Compound & Space group & System & Theory & Remark & Result \\
\hline
Sr2ScO3F & P4/nmm & holes & r²SCAN + spin-orbit coupling & - & thermopower at 600 K for a doping level of 1e+18 cm⁻³ 696 μV/K; thermopower at 600 K for a doping level of 1e+19 cm⁻³ 498 μV/K; thermopower at 600 K for a doping level of 1e+20 cm⁻³ 301 μV/K; thermopower at 600 K for a doping level of 1e+21 cm⁻³ 128 μV/K \\
AsB$_{6}$ & No. 166 & CB electrons & r²SCAN + spin-orbit coupling & - & thermopower at 900 K for a doping level of 1e+18 cm⁻³ -637 μV/K; thermopower at 900 K for a doping level of 1e+19 cm⁻³ -439 μV/K; thermopower at 900 K for a doping level of 1e+20 cm⁻³ -248 μV/K; thermopower at 900 K for a doping level of 1e+21 cm⁻³ -95 μV/K \\
BCErNi & No. 129 & - & DFT-r2SCAN & - & shortest B–C distance 1.49 Å; shortest Ni–B distance 2.08 Å; shortest Er–C distance 2.39 Å \\
Ag$_{2}$S$_{3}$Si & No. 14 & p-type transport & r²SCAN + spin-orbit coupling & - & max. power factor/τ (T = 300 K) 8.5 ×10¹⁰ W/(m K² s); max. power factor/τ (T = 600 K) 13 ×10¹⁰ W/(m K² s); max. power factor/τ (T = 900 K) 16 ×10¹⁰ W/(m K² s) \\
Ru$_{3}$VY$_{2}$ & No. 194 & - & DFT-r2SCAN & - & electron–phonon coupling constant λ 0.85; share of the total EPC constant due to the three lowest-frequency phonon branches 21 %; T$_{c}$ 6.2 K; superconducting Tc from anisotropic theory 7.4 K; McMillan T$_{c}$ 6.4 K; Allen–Dynes T$_{c}$ 6.7 K \\
stannite Cu$_{2}$GeSe$_{4}$Zn & No. 121 & CB electrons & HSE06 + spin-orbit coupling & - & thermopower at 600 K for a doping level of 1e+18 cm⁻³ -336 μV/K; thermopower at 600 K for a doping level of 1e+19 cm⁻³ -181 μV/K; thermopower at 600 K for a doping level of 1e+20 cm⁻³ -108 μV/K \\
C$_{3}$HfNb$_{2}$ & No. 164 & - & DFT-r2SCAN & without LO-TO splitting & top zone-centre optical mode 638 1/cm \\
B$_{3}$LiS$_{6}$Sr & No. 9 & - & DFT-r2SCAN & - & refractive index for light polarized at θ = 14° from z and φ = 180° from x 1.765; n (E ∥ b) 2.128; refractive index for light polarized at θ = 76° from z and φ = 0° from x 2.136 \\
Co3SnGe2 & P6/mmm & - & DFT-r2SCAN & - & median phonon energy weighted by contribution to the resistivity at 77 K 14 meV \\
Cu$_{2}$Ga$_{2}$STe$_{3}$ & No. 5 & - & r²SCAN and r²SCAN+rVV10 & - & static dielectric constant 12.9 \\
As$_{3}$In$_{5}$Se$_{3}$ & No. 25 & - & HSE06 + spin-orbit coupling & - & S$_{undoped}$(600 K) -585 μV/K; S$_{undoped}$(900 K) -393 μV/K \\
NaErSe2 & R-3m & at 300 K & DFT-r2SCAN & - & median mean free path Λ of thermal energy carriers 17 nm; median velocity of the phonons responsible for heat conduction 1.7 km/s; median heat-carrier lifetime 11 ps \\
C$_{2}$OsU$_{2}$ & No. 139 & - & DFT-r2SCAN & - & volume per atom 15.1 Å³ per atom \\
Al$_{4}$C$_{6}$Zr$_{3}$ & No. 166 & CB electrons & r²SCAN + spin-orbit coupling & The undoped crystal's own electrons and holes change the coefficient by 10 μV/K or more up to 10²¹ per cm³ at 300 K, up to 10²¹ at 600 K and up to 10²¹ at 900 K, and the second set's often at heavier doping and lower temperature too. Those values, of which some even have their sign reversed, hang on the overlap, and on giving electrons and holes the same relaxation time. r2SCAN can close a real gap. HSE06 gives these bands no gap & thermopower at 300 K for a doping level of 1e+18 cm⁻³ 2 μV/K; thermopower at 300 K for a doping level of 1e+19 cm⁻³ 2 μV/K; thermopower at 300 K for a doping level of 1e+20 cm⁻³ 2 μV/K; thermopower at 300 K for a doping level of 1e+21 cm⁻³ -2 μV/K \\
MgIn2P2 & P63/mmc & at 300 K & DFT-r2SCAN & - & cutoff frequency for 50% of the phonon heat transport in 100 nm grains 62 1/cm; cutoff frequency for 90% of the phonon heat transport in 100 nm grains 207 1/cm \\
AlCOSc & No. 186 & - & DFT-r2SCAN & - & pressure coefficient dω/dp of the highest optical phonon 5.1 cm-1/GPa; Grüneisen parameter of the highest-frequency mode 1.14; min. Grüneisen γ (modes ≥ 50 cm-1) 0.4; bulk modulus (K) 185 GPa \\